Crystal  Space group  Case  Theory  Result
ZrS2  P63mc, no. 186  +3.6% [0001] uniaxial strain  rev-vdW-DF2  strain energy E_s 2.537 meV atom⁻¹; uniaxial tensile stress (negative in compression) 0.916 GPa
Sr2Ca2SbBiO  I4mm, no. 107  +1% [001] uniaxial strain  MACE-MPA-0 (machine-learned potential)  strain energy E_s 0.654 meV atom⁻¹; uniaxial tensile stress (negative in compression) 0.724 GPa
CdGaSbTe  R3m, no. 160  under biaxial strain of +2.25% in the (0001) plane  B3PW91  strain energy E_s 7.963 meV atom⁻¹; average of the two in-plane principal stresses (tension taken as positive) 2.085 GPa
CsRbLi2I4  Imm2, no. 44  under biaxial strain of +1% in the (100) plane  rSCAN  strain energy E_s 0.562 meV atom⁻¹; average of the two in-plane principal stresses (tension taken as positive) 0.223 GPa